First-principles data

* Ti₂Co₂Cu₂GaAl [P4̄m2, #115], neutral Ga on the Cu site, 32-atom cell: DFT (PBEsol) average DOS within approximately ±0.4 eV of the Fermi level 0.707 states/eV per atom
* BaAu₆Si₈ [R3̄, #148], Ga incorporated on the Si sublattice (6-fold site), 1 in 16: DFT (PBEsol) average DOS within approximately ±0.4 eV of the Fermi level 0.363 states/eV per atom